Simulation summary

Zn3S2Se [P63mc], P substituting for S (site 1 of 2), 1 in 16 by HSE06 (remark: doubtful: it includes the strain energy of another functional's geometry) => substitution energy 2.8 eV
ScRhNiZn [F-43m], $\mathrm{Fe_{Ni}}$ center, 1 in 8 by optPBE-vdW => substitution energy 0.9 eV
ZnGa$_8$Al$_2$ [Cmmm], $\mathrm{Pb_{Al}}$ center, 1 in 6 by r2SCAN (remark: doubtful: the cells may differ in a second way, such as a distortion that only some of them made, so their differences needn't come from the stated change) => substitution energy -0.4 eV
NbSe$_2$ [P-6m2], $\mathrm{Pb_{Nb}}$ center (site 3 of 3), 1 in 12 by SevenNet-l3i5 (machine-learned potential) (remark: doubtful: it includes the strain energy of another functional's geometry) => substitution energy 3.1 eV
ScAuGa [P31m], $\mathrm{Li_{Au}}$ center (next to 6 Ga and 3 Sc), 1 in 9 by HSE06 => substitution energy 1.0 eV
Zr$_2$Ta$_2$AlC$_3$ [P3m1], $\mathrm{Ge_{C}}$ center (site 4 of 6), 1 in 24 by r2SCAN+SOC => substitution energy 4.1 eV
orthorhombic perovskite KNbO$_3$, $\mathrm{Ba_{K}}$ center, 1 in 6 by LDA (remark: doubtful: it includes the strain energy of another functional's geometry) => substitution energy -2.9 eV
Al$_8$C$_3$N$_4$ [R-3m], $\mathrm{Cu_{Al}}$ center (next to 1 C and 3 N), 1 in 24 by LDA (remark: doubtful: it includes the strain energy of another functional's geometry) => substitution energy 4.9 eV